Formula, Symmetry, System, Theory, Remark, Result
La2Cu2O2SeS, P4mm, electrons, HSE06+SOC, -, Seebeck coefficient S at T = 300 K and doping concentration 1e+18 cm⁻³ -472 μV K⁻¹; Seebeck coefficient S at T = 300 K and doping concentration 1e+19 cm⁻³ -280 μV K⁻¹; Seebeck coefficient S at T = 300 K and doping concentration 1e+20 cm⁻³ -120 μV K⁻¹; Seebeck coefficient S at T = 300 K and doping concentration 1e+21 cm⁻³ -34 μV K⁻¹
PrSbTe, P4/nmm, -, r2SCAN+rVV10, 4f levels left out, density of states at the Fermi level 0.21 per eV per atom; bare Sommerfeld coefficient 1.47 mJ/(mol K²)
BaYB2O6, R-3, -, r²SCAN, -, T_ord (mean field) 141 K; θCW 141 K; width of the magnon spectrum 636 meV; spin-wave stiffness constant D 406 meV Å²; exchange constant A 1.1 pJ/m
Rh6NiCr2, C2/m, -, r²SCAN, -, mean spins by Hirshfeld partitioning (Cr) 2.71 μB
SnZn2Au2, I4/mmm, -, r²SCAN, -, Vzz at the Au nucleus -24.2 ×10²¹ V/m²; EFG asymmetry parameter η at the Au site 0.00; modulus of the gold nuclear quadrupole coupling e²Qq/h 319 MHz; highest zero-field quadrupole resonance frequency of the Au nuclei 160 MHz
Hf2MnCoIr2Al2, P-4m2, -, r2SCAN+SOC, -, orbital contribution to the Hf magnetic moment with spins oriented along the c axis -0.009 μB; orbital contribution to the Mn magnetic moment with spins oriented along the c axis 0.010 μB; orbital contribution to the Co magnetic moment with spins oriented along the c axis 0.049 μB; Hf orbital moment for magnetization along the a axis -0.016 μB; Mn orbital moment for magnetization along the a axis 0.012 μB
In0.25Al0.4375Ga0.3125N/In0.25Al0.75N on GaN(0001), -, -, HSE06+SOC, this method failed a lab check: barrier for holes, valence band offset ΔEv (positive if lower in In0.25Al0.75N) 0.216 eV
AuMnAgO4, Imma, -, r2SCAN+U, -, EFG asymmetry parameter η at the Mn site 0.23
Cu2CsCl3, Cmcm, mobile holes (h⁺), HSE06+SOC, "The holes are so heavy that they may hop rather than move in bands, which the calculation assumes", Seebeck coefficient S at T = 900 K and doping concentration 1e+18 cm⁻³ 872 μV K⁻¹; Seebeck coefficient S at T = 900 K and doping concentration 1e+19 cm⁻³ 673 μV K⁻¹; Seebeck coefficient S at T = 900 K and doping concentration 1e+20 cm⁻³ 475 μV K⁻¹; Seebeck coefficient S at T = 900 K and doping concentration 1e+21 cm⁻³ 278 μV K⁻¹
Heusler InAg2Li, -, mobile holes (h⁺), HSE06+SOC, -, Seebeck coefficient S at T = 900 K and doping concentration 1e+18 cm⁻³ 1 μV K⁻¹; Seebeck coefficient S at T = 900 K and doping concentration 1e+19 cm⁻³ 1 μV K⁻¹; Seebeck coefficient S at T = 900 K and doping concentration 1e+20 cm⁻³ 1 μV K⁻¹; Seebeck coefficient S at T = 900 K and doping concentration 1e+21 cm⁻³ 1 μV K⁻¹
AuBaSb, P6_3/mmc, mobile holes (h⁺), r2SCAN+SOC, "The undoped crystal's own electrons and holes change the coefficient by 10 μV/K or more up to 10²⁰ per cm³ at 300 K, up to 10²⁰ at 600 K and up to 10²⁰ at 900 K, and the second set's often at heavier doping and lower temperature too. Those values, of which some even have their sign reversed, hang on the overlap, and on giving electrons and holes the same relaxation time. r2SCAN can close a real gap", Seebeck coefficient S at T = 300 K and doping concentration 1e+20 cm⁻³ 13 μV K⁻¹
Fe2Ni6Au, C2/m, -, r2SCAN+SOC, -, magnetocrystalline anisotropy K 0.32 MJ/m³; magnetic anisotropy energy (MAE) 0.026 meV per magnetic atom; μ₀H_a 0.71 T; magnetic hardness parameter κ 0.55; BH_max limit 263 kJ/m³
ilmenite-type TiSnO3, R-3, "Al on Ti's site, in the growth that favours it most", r2SCAN+rVV10 with HSE06 band edges, -, formation energy in the 0 charge state with the Fermi level at the valence band maximum 1.11 eV; formation energy in the -1 charge state with the Fermi level at the valence band maximum 1.13 eV
Li2B6O9F2, Cc, "O antisite on the F site, Wyckoff site 4a, x = 0.27, y = 0.36, z = 0.15", r2SCAN with HSE06 band edges, -, "Eem (radiative e⁻ capture, initial charge 0) 4.14 eV"
VMgCuO4, Cmcm, Al atom occupying a Mg lattice site, DD-RSH-CAM, further charges may be stable, E(0/1+) - E_VBM 2.13 eV; E_CBM - E(0/1+) 1.94 eV
Mn4NiO8, C2/m, -, r²SCAN, -, θCW -99 K
K3TmBi2S6, C2/m, -, HSE06, 4f levels left out, theoretical E_gap with SO coupling 2.19 eV; theoretical spin-orbit-corrected direct band-gap energy 2.21 eV
AgAuCl4, C2/c, 197Au Mössbauer spectrum, r2SCAN+rVV10, -, QS(Au) -0.20 mm/s; Vzz at the Au nucleus -1.80 ×10²¹ V/m²; EFG asymmetry parameter η at the Au site 0.67
GaIr3Zr2, P6_3/mmc, -, r²SCAN, -, modulus of the iridium nuclear quadrupole coupling e²Qq/h 432 MHz; highest zero-field quadrupole resonance frequency of the Ir nuclei 222 MHz
Bi4Pd4Zr3, I-42m, -, GW (G0W0@r2SCAN), -, theoretical smallest direct gap 1.10 eV; Z(VBM) 0.76; QP weight at the CBM 0.76; theoretical E_gap with SO coupling 0.49 eV; theoretical spin-orbit-corrected direct band-gap energy 0.99 eV
Y3Mg3Cu2Au, P-62m, 197Au Mössbauer spectrum, r²SCAN, -, QS(Au) 0.69 mm/s; Vzz at the Au nucleus 6.48 ×10²¹ V/m²; EFG asymmetry parameter η at the Au site 0.00
Rh2Ni3Cr, C2/m, -, r²SCAN, -, E_form 0.03 eV/atom
HgPb2O2Cl2, C2/m, -, r2SCAN+rVV10, -, per-axis rms displacement of Pb atoms from equilibrium at 298 K 0.122 angstrom; per-axis rms displacement of Hg atoms from equilibrium at 298 K 0.122 angstrom; per-axis rms displacement of O atoms from equilibrium at 298 K 0.113 angstrom; per-axis rms displacement of Cl atoms from equilibrium at 298 K 0.153 angstrom
Sr2YbReO6, Fm-3m, -, HSE06, -, theoretical E_gap 0.16 eV